Computed values

W5Si3 (I4/mcm), W5Si3-type structure, in tension along [100], other stresses relaxed; r²SCAN; strain energy (at 15% tensile strain) 218.5 meV/atom; strain energy (at 17.5% tensile strain) 268.9 meV/atom; strain energy (at 20% tensile strain) 318.8 meV/atom; strain energy (at 22.5% tensile strain) 367.7 meV/atom; strain energy (at 25% tensile strain) 415.1 meV/atom
Cu (Fm-3m), ordered alloy with Pd on 1 of 16 Cu sites, neutral Cu15Pd cell of symmetry Im-3m, in tension along [110], other stresses relaxed; r²SCAN; strain energy (at 10% tensile strain) 27.8 meV/atom
InAs (F-43m), in biaxial tension in (110), equal strains in the plane, free along its normal; r²SCAN; strain energy (at 12% biaxial strain) 238.6 meV/atom; strain energy (at 14% biaxial strain) 309.9 meV/atom; strain energy (at 16% biaxial strain) 385.0 meV/atom; strain energy (at 18% biaxial strain) 462.3 meV/atom; strain energy (at 20% biaxial strain) 540.3 meV/atom; strain energy (at 22% biaxial strain) 617.7 meV/atom
IrO2 (P4_2/mnm), rutile-type, pulled along [110] with all other stress components at zero; r²SCAN; strain energy (at 1% tensile strain) 1.5 meV/atom; strain energy (at 2.5% tensile strain) 9.2 meV/atom; strain energy (at 5% tensile strain) 34.3 meV/atom; strain energy (at 7.5% tensile strain) 72.4 meV/atom; strain energy (at 10% tensile strain) 120.8 meV/atom; strain energy (at 12.5% tensile strain) 176.6 meV/atom
NbN (Fm-3m), in uniaxial strain normal to (100), lateral lattice held; r²SCAN (remark: in r2SCAN the structure is unstable, or nearly so, even before it's strained); strain energy (at 18% tensile strain) 332.3 meV/atom
Ru (Fm-3m), in hydrostatic tension; r²SCAN (remark: run without spin, though a magnetic state lies lower at the highest stress; past the first instability in r2SCAN); strain energy (at 16% mean linear strain) 1811.0 meV/atom; strain energy (at 18% mean linear strain) 2142.3 meV/atom
CoAl (Pm-3m), in biaxial tension in (100), equal strains in the plane, free along its normal; r²SCAN (remark: run without spin, though a magnetic state lies lower at the highest stress; past the first instability in r2SCAN); strain energy (at 18% biaxial strain) 608.4 meV/atom; strain energy (at 20% biaxial strain) 717.9 meV/atom; strain energy (at 22% biaxial strain) 827.5 meV/atom; strain energy (at 24% biaxial strain) 935.2 meV/atom
ZnSe (F-43m), pure shear stress on the (111) plane in the [11-2] direction; r²SCAN; strain energy (at 42% shear strain) 178.7 meV/atom; strain energy (at 45.5% shear strain) 202.2 meV/atom; strain energy (at 49% shear strain) 226.2 meV/atom; strain energy (at 52.5% shear strain) 250.4 meV/atom; strain energy (at 56% shear strain) 274.3 meV/atom; strain energy (at 59.5% shear strain) 297.3 meV/atom
IrAl3 (P6_3/mmc), Na3As-type phase, stretched in the [10-10] direction under uniaxial stress conditions; r²SCAN; strain energy (at 13.1% tensile strain) 84.7 meV/atom; strain energy (at 13.4% tensile strain) 87.5 meV/atom; strain energy (at 13.8% tensile strain) 90.1 meV/atom; strain energy (at 15% tensile strain) 96.7 meV/atom
RuSi (Pm-3m), tensile axis ∥ [210], all other σij = 0; r²SCAN (remark: past the first instability in r2SCAN); strain energy (at 21.2% tensile strain) 329.5 meV/atom; strain energy (at 22.5% tensile strain) 354.2 meV/atom
Mo (Im-3m), ordered Sc-for-Mo substitution (1 per 16 Mo sites), neutral Mo15Sc supercell, space group Pm-3m, uniaxial tension along [100], transverse stresses relaxed; r²SCAN; strain energy (at 1% tensile strain) 1.8 meV/atom; strain energy (at 2.5% tensile strain) 11.0 meV/atom; strain energy (at 5% tensile strain) 41.5 meV/atom; strain energy (at 7.5% tensile strain) 87.0 meV/atom; strain energy (at 10% tensile strain) 143.9 meV/atom; strain energy (at 12.5% tensile strain) 208.5 meV/atom
WSe2 (P63/mmc), 2H polytype, in tension along [10-10], other stresses relaxed; r²SCAN+rVV10; strain energy (at 1% tensile strain) 1.2 meV/atom; strain energy (at 2.5% tensile strain) 7.4 meV/atom; strain energy (at 5% tensile strain) 27.9 meV/atom; strain energy (at 7.5% tensile strain) 59.6 meV/atom; strain energy (at 10% tensile strain) 100.6 meV/atom; strain energy (at 12.5% tensile strain) 149.4 meV/atom